Computed values

BeZnGe2N4 (Aem2, no. 39) was studied in r2SCAN (remark: doubtful), where its hole effective mass mh* harmonically averaged over directions equals 1.013 m_0.
Cd5HgS3Te3 (Cm, no. 8) (+1.6% biaxial strain in the (001) plane) was studied in HLE17, where its hole effective mass mh* harmonically averaged over directions equals 0.356 m_0.
K2InBiI6 (R3, no. 146) was studied in r2SCAN, where its hole effective mass mh* harmonically averaged over directions equals 0.235 m_0.
anatase (TiO2) (+2.25% shear strain between [001] and [100]) was studied in PBEsol, where its hole effective mass mh* harmonically averaged over directions equals 1.425 m_0, its E_strain equals 0.836 meV atom⁻¹ and its τ equals 1.056 GPa. Experiment gives unstrained TiO2 (anatase, I41/amd) a hole mass of 0.8 m_e.
Within PBEsol, Li2AgAsI6 (R-3, no. 148) is found to have a hole effective mass mh* harmonically averaged over directions of 0.505 m_0.
Within AM05, YSc3In2N6 (Amm2) (-3.6% biaxial strain in the (001) plane, other dimensions held) is found to have a hole effective mass mh* harmonically averaged over directions of 0.493 m_0.
AgGaS2 (R-3m, no. 166) (+0.75% shear strain between [11-20] and [1-100]) was studied in r2SCAN+rVV10 (remark: doubtful), where its hole effective mass mh* harmonically averaged over directions equals 0.566 m_0.
ordered Sr0.5Ca0.5TiO3 (I-42m, no. 121) (on the lattice of SrCaHf2O6) was studied in r2SCAN (remark: doubtful), where its hole effective mass mh* harmonically averaged over directions equals 1.770 m_0.